| formula | space group | theory | result |
|---|---|---|---|
| Rh3Sb2Te2 | P21/c, no. 14 | r2SCAN | Rh–Sb nearest-neighbor distance 2.54 Å; Rh–Te nearest-neighbor distance 2.68 Å |
| Sc12Ni6Sn | Im-3 | r2SCAN | smallest nickel–nickel separation d_min 2.34 Å; Sc–Ni nearest-neighbor distance 2.43 Å; Sc–Sn nearest-neighbor distance 3.20 Å |
| Cs2O4SrTh | P2/m, no. 10 | r2SCAN | Th–O nearest-neighbor distance 2.28 Å; Sr–O nearest-neighbor distance 2.56 Å; Cs–O nearest-neighbor distance 3.04 Å |
| CaCl8Cs3Tl3 | R-3m, no. 166 | r2SCAN+rVV10 | Ca–Cl nearest-neighbor distance 2.76 Å; Tl–Cl nearest-neighbor distance 3.18 Å; Cs–Cl nearest-neighbor distance 3.39 Å |
| Ge2PdTi6 | P-62m, no. 189 | r2SCAN | Ti–Pd nearest-neighbor distance 2.54 Å; Ti–Ge nearest-neighbor distance 2.66 Å |
| CdGe2Br6 | C2/m | r2SCAN+rVV10 | Cd–Br nearest-neighbor distance 2.78 Å; Ge–Br nearest-neighbor distance 2.80 Å |
| Ag3SnTe4 | Pmn21, no. 31 | r2SCAN+rVV10 | Ag–Te nearest-neighbor distance 2.73 Å; Sn–Te nearest-neighbor distance 2.78 Å |
| IK2O6Pr | Fm-3m, no. 225 | r2SCAN | I–O nearest-neighbor distance 1.88 Å; Pr–O nearest-neighbor distance 2.35 Å; K–O nearest-neighbor distance 3.00 Å |
| AlAsS3 | C2/m, no. 12 | r2SCAN+rVV10 | As–S nearest-neighbor distance 2.27 Å; Al–S nearest-neighbor distance 2.29 Å |
| BrCs3HI | P21/m, no. 11 | r2SCAN+rVV10 | Cs–H nearest-neighbor distance 2.87 Å; Cs–Br nearest-neighbor distance 3.60 Å; Cs–I nearest-neighbor distance 3.85 Å |
| B6NbTi2V2 | Cmmm, no. 65 | r2SCAN | smallest boron–boron separation d_min 1.79 Å; V–B nearest-neighbor distance 2.24 Å; Ti–B nearest-neighbor distance 2.32 Å; Nb–B nearest-neighbor distance 2.39 Å |
| TiNi4Pt | P6/mmm | r2SCAN | smallest nickel–nickel separation d_min 2.34 Å; Ti–Pt nearest-neighbor distance 2.54 Å |